Task: estimate the B3LYP-D4/C-PCM with no outer waters result for aqueous [Au(C2H3O2)2]⁻ (linear, singlet, ligand bound by 2 carboxyl O; ligand, in any protonation state: acetate).
Answer: E_ZPE 263.4 kJ mol⁻¹ and coordination number of Au 2